{"formula": "near-interfacial V_O in Si0.75Ge0.25(001)/SiO2/HfO2 (Si0.75Ge0.25 pseudomorphic to Si)", "case": "0.7 Å into the amorphous SiO2 from interface 1, the upper (001) face of Si0.75Ge0.25 against SiO2, total charge 0, reaction: Si-Si + H2O → Si-OH + H-Si", "xc": "HSE06", "remark": "one path at one site in one model; not checked against measurements", "forward activation energy [eV]": 0.67, "ETS − EFS [eV]": 2.14, "EFS − EIS [eV]": -1.47}
{"formula": "SiO2 film on the Si(111) substrate", "case": "O atom (bonded to 2 Si at 1.62 to 1.64 Å with an angle of 140°; 2.6 Å from the defect's centre; 5.1 Å into the amorphous SiO2 from the other interface) at an O vacancy (charge 0; 5.6 Å into the amorphous SiO2 from the interface) in a stack", "xc": "r2SCAN ΔSCF on HSE06 geometries", "remark": "atoms' shifts narrowly missed their lab check; one small model of the interface", "O 1s core-level shift relative to the same atom in the defect-free structure [eV]": -0.33}
{"formula": "Sb2Te3", "case": "Sb primary knock-on atom (PKA), tetradymite-type (R-3m), 6-fold Te coordination of the PKA, 140 atoms, 0 K, r2SCAN+rVV10 lattice constants, PKA launched ~3° from the bond vector to one neighbour, 3° from the nearest PKA→neighbour bond vector, polar angle 54° from c, passing 0.1 Å from the Te atom 3.0 Å along its path, one run with E_PKA = 14.3 eV", "xc": "r2SCAN molecular dynamics", "recoil atom displacement after 78.21 fs [Å]": 1.18, "recoil atom displacement after 115.29 fs [Å]": 0.99, "recoil atom displacement after 172.8 fs [Å]": 0.64, "recoil atom displacement after 255.3 fs [Å]": 0.14, "recoil atom displacement after 382.8 fs [Å]": 0.09, "recoil atom displacement after 577.8 fs [Å]": 1.08}
{"formula": "amorphous In-Ga oxide (In:Ga = 1:2)", "case": "O atom (bonded to 2 In and 1 Ga; 2.65 Å from the defect) at interstitial H (charge +1; as a hydroxyl; nearest metals Ga at 2.3 Å, Ga at 2.4 Å, In at 2.8 Å, Ga at 3.0 Å and Ga at 3.0 Å)", "xc": "r2SCAN", "remark": "not checked against measurements; a learned potential made the glass; without the cell's charged background, about 0.2 eV higher per unit of positive charge; with the core hole its sign may differ", "initial-state ΔBE(O 1s) vs. the O mean in the defect-free film [eV]": -0.07, "O 1s binding energy shift in the initial-state approximation, relative to the same atom without the defect [eV]": 0.13}
{"formula": "polar Pca2_1 Hf0.5Zr0.5O2(001) slab between the O faces of two RuO2(100) electrodes shorted together", "case": "8 cation planes thick, ordered alloy, rutile RuO2 strained to fit the film, abrupt single-domain model, polarization counted from cubic fluorite, with 1/2 N added for each outermost cation at its top interface, polarized toward the top interface", "xc": "RPBE on r2SCAN+rVV10 geometries", "remark": "not checked against measurements; sensitive to spin", "E⊥ in the film (normal to the film plane, negative if opposing P) [MV/cm]": -1.7}
{"formula": "Ru", "sg": "Fm-3m", "case": "in shear on (001) along [110], other stresses relaxed", "xc": "RPBE", "remark": "past the first instability in r2SCAN", "Cauchy shear stress at 7% shear strain [GPa]": 15.7, "Cauchy shear stress at 10.5% shear strain [GPa]": 22.2, "Cauchy shear stress at 14% shear strain [GPa]": 27.4, "Cauchy shear stress at 17.5% shear strain [GPa]": 31.1, "Cauchy shear stress at 21% shear strain [GPa]": 32.8, "Cauchy shear stress at 24.5% shear strain [GPa]": 32.0}
{"formula": "rhodium interstitial in amorphous Na2Si2O5", "case": "averaged over the lowest-energy site in each cell", "xc": "r2SCAN+rVV10 on r2SCAN geometries", "remark": "not checked against measurements; a learned potential made the glass; inside a band", "transition level ε(+3/+2) measured from the VBM [eV]": -0.06}
{"formula": "the reaction Ti(CH3)* → Ti(CH2)* + H* on Si/Ti-terminated C54-TiSi2(131) (axes a < b < c)", "xc": "rev-vdW-DF2", "remark": "this method puts whole depositions too far uphill", "energy change of the surface reaction, each species adsorbed on its own [eV]": 0.50}